Ag in an interstitial position (Agᵢ) in beta-Si₃N₄ in #176 (charge 0, spin 1/2, about C3h symmetry, nucleus: N with 3 Si at 1.73 to 1.74 Å, 5.23 Å from the atom with the most spin, mean of 3 alike) was studied in r2SCAN on HSE06 geometries (remark: in a test radical the isotropic part was over 25% off the all-electron value), where its isotropic ¹⁴N hfcc equals 1.36 MHz and its axial part b of the ¹⁴N hyperfine interaction (A∥ = a_iso + 2b) equals 0.08 MHz.
Within DD-PBE0 on HSE06 geometries, a defect pair of a Fe dopant on a Ga site and a Cd dopant on a Ga site (Fe_Ga–Cd_Ga) in GaN (charge -1, spin 5/2, about Cs symmetry, nucleus: N with 1 Fe at 1.90 Å, 2 Ga at 1.90 Å and 1 Cd at 2.19 Å, 1.9 Å from the atom with the most spin) is found to have an isotropic ¹⁴N hfcc of 5.98 MHz, an axial part b of the ¹⁴N hyperfine interaction (A∥ = a_iso + 2b) of 0.81 MHz, a ¹⁴N quadrupole coupling constant e²qQ/h of 0.65 MHz and a Voronoi spin population of the atom of 0.232 electrons.
A defect pair of a Li dopant on an Al site and a Hf dopant on an Al site (Li_Al–Hf_Al) in AlN (charge +1, spin 1, about Cs symmetry, nucleus: N with 3 Al at 1.89 to 1.91 Å and 1 Li at 2.14 Å, with the most spin, mean of 2 alike) was studied in PBEsol on HSE06 geometries, where its isotropic ¹⁴N hfcc equals 6.55 MHz, its axial part b of the ¹⁴N hyperfine interaction (A∥ = a_iso + 2b) equals 13.7 MHz, its ¹⁴N quadrupole coupling constant e²qQ/h equals 4.24 MHz and its Voronoi spin population of the atom equals 0.598 electrons.
A defect pair of H in an interstitial position and a Si dopant on a B site (Hᵢ–Si_B) in h-BN (at the measured lattice, charge +1, spin 1/2, about Cs symmetry, nucleus: N with 2 B at 1.43 to 1.44 Å and 1 Si at 1.69 Å, 1.69 Å from the atom with the most spin, mean of 2 alike) was studied in r2SCAN on HSE06 geometries (remark: this charge is never the stable one; in a test radical the isotropic part was over 25% off the all-electron value), where its isotropic ¹⁴N hfcc equals 16.1 MHz and its axial part b of the ¹⁴N hyperfine interaction (A∥ = a_iso + 2b) equals 3.12 MHz.
A defect pair of a Si dopant on a Hf site and a N dopant on an O site (Si_Hf–N_O) in HfO₂ in #29 (charge 0, spin 1/2, on the O site with 3 Hf at a mean 2.10 Å, about C1 symmetry, nucleus: N with 1 Si at 1.83 Å and 2 Hf at 2.24 to 2.29 Å, part of the defect and with the most spin) was studied in HSE06 (remark: this charge is never the stable one; the electron may be partly the host's own), where its isotropic ¹⁴N hfcc equals 26.1 MHz, its axial part b of the ¹⁴N hyperfine interaction (A∥ = a_iso + 2b) equals 38.8 MHz, its ¹⁴N quadrupole coupling constant e²qQ/h equals 4.90 MHz, its EFG asymmetry (Vxx − Vyy)/Vzz equals 0.42, its Voronoi spin population of the atom equals 0.849 electrons and its PAW-sphere s spin population of the atom equals 0.020 electrons.
A defect pair of a N dopant on an O site and a N dopant on an O site (N_O–N_O) in MgO (charge +3, spin 1/2, about C2v symmetry, nucleus: N with 1 N at 1.19 Å and 4 Mg at 1.98 to 2.51 Å, part of the defect, 1.19 Å from the atom with the most spin) was studied in HSE06, where its isotropic ¹⁴N hfcc equals 7.21 MHz, its axial part b of the ¹⁴N hyperfine interaction (A∥ = a_iso + 2b) equals 25.3 MHz, its ¹⁴N quadrupole coupling constant e²qQ/h equals 6.30 MHz, its EFG asymmetry (Vxx − Vyy)/Vzz equals 0.31, its Voronoi spin population of the atom equals 0.386 electrons and its PAW-sphere s spin population of the atom equals 0.007 electrons.
N on O's site next to N on O's site in HfZrO4 in Pc (polar orthorhombic phase, Hf and Zr in alternate (001) planes, charge -1, spin 1/2, on the O site with 2 Hf and 1 Zr at a mean 2.11 Å and the O site with 2 Hf and 2 Zr at a mean 2.19 Å, about C1 symmetry, nucleus: N with 2 Hf at 2.10 to 2.17 Å and 1 Zr at 2.21 Å, part of the defect and with the most spin) was studied in PBEsol on HSE06 geometries (remark: this charge is never the stable one), where its isotropic ¹⁴N hfcc equals 14.7 MHz, its axial part b of the ¹⁴N hyperfine interaction (A∥ = a_iso + 2b) equals 31.3 MHz, its ¹⁴N quadrupole coupling constant e²qQ/h equals 5.28 MHz and its Voronoi spin population of the atom equals 0.710 electrons.
A Cr dopant on a Si site (Cr_Si) in sinoite (Si₂N₂O) (charge 0, spin 1, about C1 symmetry, nucleus: N with 2 Si at 1.71 Å and 1 Cr at 1.83 Å, 1.83 Å from the atom with the most spin) was studied in r2SCAN on HSE06 geometries (remark: in a test radical the isotropic part was over 25% off the all-electron value), where its isotropic ¹⁴N hfcc equals -3.13 MHz and its axial part b of the ¹⁴N hyperfine interaction (A∥ = a_iso + 2b) equals -0.83 MHz.
Within PBEsol on HSE06 geometries, a defect pair of a N dopant on an O site and a F dopant on an O site (N_O–F_O) in zircon-type HfSiO₄ (charge +1, spin 1/2, about Cs symmetry, nucleus: N with 1 Si at 1.74 Å and 2 Hf at 2.19 to 2.28 Å, part of the defect and with the most spin) is found to have an isotropic ¹⁴N hfcc of 17.5 MHz, an axial part b of the ¹⁴N hyperfine interaction (A∥ = a_iso + 2b) of 35.4 MHz, a ¹⁴N quadrupole coupling constant e²qQ/h of 5.26 MHz and a Voronoi spin population of the atom of 0.790 electrons.